DFT results

- AuSn (space group P21/m), (100) surface, ending in Sn over Au: r2SCAN vertical relaxation of surface tin (negative towards the centre of the slab) -0.02 angstrom